First-principles data

| Formula | Symmetry | Case | Method | Remark | Average nearest-neighbor distance [Å] | Vertical distance between the film's topmost and bottommost nuclei [Å] | Shortest nearest-neighbor distance [Å] |
|---|---|---|---|---|---|---|---|
| Cu1 Mg5 | P$\bar{6}$2m | (10$\bar{1}$0) slab, 18.4 Å thick layer | r2SCAN meta-GGA | - | 2.934 | 16.74 | 2.886 |
| K2 La1 N4 Re1 | I$\bar{4}$ | (100) slab, 9.1 Å thick layer | r2SCAN meta-GGA | - | 2.116 | 7.877 | 1.763 |
| Mg4RhPd2Au | R-3m | (11-20) surface, 11.1 Å film | r2SCAN meta-GGA | - | 2.667 | 9.294 | 2.594 |
| Cr1 Ir1 | Cmmm | (100) slab, 11.4 Å thick layer | r2SCAN meta-GGA | doubtful | 2.497 | 11.30 | 2.428 |